{"compound": "tetragonal (P42/nmc) ZrO2 with Si on 6.25% of the cation sites and Sn on 6.25% of the cation sites", "system": "stress-free, one quasi-random Zr28Si2Sn2O64 cell", "method": "r²SCAN+rVV10", "remark": "not checked against measurements; the tetragonal cell is distorted, and is tetragonal only on average", "smallest of the three pseudocubic lattice parameters [Å]": 5.054, "pseudocubic lattice parameter bpc, with apc ≤ bpc ≤ cpc [Å]": 5.064, "longest pseudocubic lattice constant [Å]": 5.253}
{"compound": "reaction CH3NCH* → CH3N* + CH* on tetragonal MoSi2(110)", "method": "non-spin-polarized r²SCAN+rVV10//rev-vdW-DF2 in VASP", "remark": "the same calculation in rev-vdW-DF2 missed its lab check; these minima needn't be the lowest", "forward activation energy from the local minimum immediately preceding the transition state [eV]": 1.291, "transition-state energy relative to the local minimum just after it on the reaction path [eV]": 2.116}
{"compound": "Pt₂Si", "space_group": "I4/mmm, tetragonal", "system": "(100) top surface, current in that plane and perpendicular to [010], single crystal with fully diffuse surfaces", "method": "r²SCAN + a Boltzmann size-effect model", "remark": "not checked against measurements; its bulk resistivity comes from a calculation that missed its lab check", "295 K resistivity of a 5 nm-thick film [μΩ cm]": 7.88, "295 K resistivity of a 10 nm-thick film [μΩ cm]": 6.07, "295 K resistivity of a 20 nm-thick film [μΩ cm]": 4.91}
{"compound": "interstitial fluorine impurity in an asymmetric Σ75 coincidence boundary of fcc copper, (3 -4 0)/(2 -11 10), 52.2°", "system": "site ranked 45 of 62 from the most stable by a learned potential, 1.04 solute atoms per nm²", "method": "PBEsol", "remark": "not checked against measurements; the solute changed the boundary's structure", "ΔE_seg (reference: solute at its most stable site in bulk Cu, negative = favourable) [eV]": -0.33}
{"compound": "InP", "space_group": "F-43m, cubic", "system": "coherent twin boundary with (111) as the twin plane, a rotation twin, under 2% compressive biaxial strain in the plane", "method": "LDA on r²SCAN geometries", "remark": "not checked against measurements", "planar fault energy [mJ/m²]": 5.8}
{"compound": "amorphous InGaZnO4 (cooled at 270 K/ps)", "system": "O atom (bonded to 2 In and 1 Ga at 1.91 to 2.10 Å), defect-free, quenched sample 4", "method": "LAK on r²SCAN geometries", "remark": "such values missed their lab check; a learned potential made the glass", "oxygen-17 quadrupolar coupling C_Q [MHz]": 4.58}
{"compound": "cyclo[CH₂CH₂CH₂CH₂CH₂](ads) on RuAl(100), Al-terminated", "method": "rev-vdW-DF2", "remark": "this method missed its lab check", "energy of adsorption (negative = exothermic) [eV]": -0.41, "formation energy (reference species: CH₄(g), H₂(g)) [eV]": 3.05}
{"compound": "NbSi₂", "space_group": "P6₂22, hexagonal", "system": "freestanding (0001) thin film (t = 0.66 nm), 3 atomic layers, 300 K, current along [10-10]", "method": "r²SCAN", "remark": "not checked against measurements", "Sharvin conductance per unit width with EF shifted by -0.2 eV [G₀/nm]": 4.99, "Sharvin conductance per unit width with EF shifted by -0.1 eV [G₀/nm]": 4.12, "Sharvin conductance per unit width with EF shifted by +0.1 eV [G₀/nm]": 4.76, "Sharvin conductance per unit width with EF shifted by +0.2 eV [G₀/nm]": 4.53}
{"compound": "ionizing electron–Cr(PF₃)₂ collision in the gas phase that yields the Cr(PF₃) cation, a neutral PF₃ fragment and 2 free electrons", "method": "r²SCAN-D4//ωB97X-D3(BJ)", "remark": "not checked against measurements", "thermochemical reaction threshold ΔE(0 K) [eV]": 6.83}
{"compound": "gaseous TiCp(OH)", "system": "name: (cyclopentadienyl)(hydroxo)titanium", "method": "ωB97M-V without VV10//ωB97X-D3(BJ)", "net dipole moment [D]": 0.17}
{"compound": "isolated Rb⁰–Sr⁰ atom pair", "system": "lowest electronic state found, spin-unrestricted", "method": "scalar-relativistic Hartree-Fock", "remark": "unlike r2SCAN's", "N↑ − N↓ at 0.45 Å separation": 3, "N↑ − N↓ at 1.1 Å separation": 5, "N↑ − N↓ at 1.2 Å separation": 5}
{"compound": "near-surface diffusion of H away from the bulk in Al/Ir-terminated IrAl(110)", "system": "the most weakly bound atom of an adsorbed layer of 9.8 H atoms/nm² (5 per cell), with the others left on the surface, from its most stable site 2.15 to 4.3 Å deep to that up to 2.15 Å deep", "method": "r²SCAN+rVV10 on rescaled rev-vdW-DF2 geometries", "remark": "not checked against measurements", "overall activation energy (no ZPE) [eV]": 0.26}
{"compound": "NbN", "space_group": "P-6m2, hexagonal", "system": "Co diffusion by exchange with a vacancy, on N's site, paired with a vacancy of N", "method": "optB86b-vdW on r²SCAN geometries", "remark": "not checked against measurements", "Eb(solute–vacancy), with Eb > 0 for attraction [eV]": 1.12}
{"compound": "wurtzite ZnO doped with 4.17% Ca on the cation sites", "system": "stress-free, one quasi-random Zn46Ca2O48 cell", "method": "LDA", "remark": "not checked against measurements", "clamped static relative permittivity perpendicular to the c axis": 9.17, "static dielectric constant along c at fixed strain": 10.00}
{"compound": "amorphous InGaZnO_x (In/Ga/Zn molar ratio 1/2/1)", "system": "In atom (bonded to 6 O; 2.91 Å from the defect) at interstitial H (charge +1; as a hydroxyl; nearest metals In at 2.7 Å, Ga at 2.9 Å, In at 2.9 Å, Ga at 3.2 Å and Ga at 3.3 Å)", "method": "LAK on r²SCAN geometries", "remark": "such values missed their lab check, which had only other elements; a learned potential made the glass; includes a lasting rearrangement of the glass", "C_Q(¹¹⁵In) [MHz]": -151}
{"compound": "amorphous Si₂N₂O (1.7 NH₂/nm², 3.4 OH/nm², 3.4 NH/nm²)", "system": "reaction N-H* + PCl3 → N-PCl2* + HCl, 1.18 nm² cell", "method": "HSE06-D3(BJ)//r²SCAN+rVV10", "remark": "r2SCAN+rVV10 missed its lab check on barriers; its edge-sharing tetrahedra may be unusually reactive; one patch of a glass that a learned potential made; the saddle covers only part of the step; the slab has a lower form", "activation barrier relative to the adsorbed state [eV]": 1.02, "apparent activation energy relative to the separated reactants [eV]": 0.37}
{"compound": "S* on clean Ir(111)", "system": "coverage 0.98 per nm²", "method": "r²SCAN+rVV10", "E_def,surf [eV]": 0.18, "interaction energy (E_int) of the distorted fragments, adsorbate and surface [eV]": -5.83, "Ec^nl contribution to E_ads [eV]": -0.22, "zero-point vibrational energy difference upon adsorption [eV]": 0.06, "maximum harmonic frequency of the adsorbate [cm-1]": 391}
{"compound": "amorphous In-Ga-Zn oxide (In:Ga:Zn = 3:1:1)", "system": "O atom (bonded to 1 In, 1 Ga and 1 Zn; 1.50 Å from the defect) at interstitial H (charge -1; as a hydroxyl; nearest metals Zn at 2.5 Å, Ga at 2.5 Å, Zn at 2.5 Å, In at 2.6 Å and In at 2.8 Å)", "method": "r²SCAN", "remark": "such values missed their lab check; a learned potential made the glass; it may ionize in a larger cell; metals trap two of the electrons, and in HSE06 such forms are almost never as stable as charge +1; includes a lasting rearrangement of the glass", "oxygen-17 quadrupolar coupling C_Q [MHz]": 4.11, "electric field gradient asymmetry parameter": 0.75}
{"compound": "bare MgO(100) surface", "system": "surface Mg atom (bonded to 5 O; 2.2 Å below the adsorbate-free surface's top heavy atom) beside intact adsorbed TiCl4, coverage 0.71 per nm²", "method": "PBEsol ΔSCF on r²SCAN+rVV10 geometries", "remark": "its lab check passed, but had no case like this; a bond of the surface opens", "Mg 2p3/2 CLS relative to the substrate component [eV]": 0.45}
{"compound": "gas-phase reaction NHCHCHNH → NHCHCN + H2", "method": "rev-vdW-DF2//PBE0-D3(BJ)", "remark": "not checked against measurements", "ΔH_rxn at 298 K [kJ mol⁻¹]": 69.2}
{"compound": "a-Al₂O₃ film with Mo(110) top and bottom electrodes and 6.2 × 10¹⁴ extra O atoms/cm²", "system": "interface 1", "method": "LAK", "remark": "one small model of the interface; the same calculation in HSE06 failed its lab check on electron barriers", "metal/oxide valence band offset, EF − EV(oxide) [eV]": 2.98}
{"compound": "Ir on Pt's site beside a vacancy of S in free-standing monolayer 1T-PtS2", "method": "rev-vdW-DF2", "remark": "not checked against measurements", "association energy (neutral defects, energy cost of separating the pair) [eV]": 0.18}
{"compound": "TaN", "space_group": "P-6m2, hexagonal", "system": "WC-type structure, in tension along [0001], other stresses relaxed", "method": "r²SCAN", "stiffness of the softest long-wavelength acoustic mode at a tensile strain of 10% [GPa]": 127.8, "stiffness of the softest long-wavelength acoustic mode at a tensile strain of 15% [GPa]": 70.0}
{"compound": "pristine monoclinic HfO₂(-111)", "system": "one impact of a neutral 35 eV Ar atom, incident along the normal, aimed at a point 0.1 Å from the middle of the widest gap between the top atoms, on a line that passes 0.30 Å from O 2.0 Å below the top and 1.78 Å from Hf 1.5 Å below the top, slab at 0 K, depths below the host's highest atom, negative above it", "method": "r²SCAN molecular dynamics", "remark": "one trajectory, not a mean", "slab KE at t = 1 fs [eV]": 0.00, "slab KE at t = 6 fs [eV]": 0.00, "slab KE at t = 11 fs [eV]": 0.00, "slab KE at t = 16.1 fs [eV]": 0.04, "slab KE at t = 21.3 fs [eV]": 0.35, "slab KE at t = 27.4 fs [eV]": 3.89}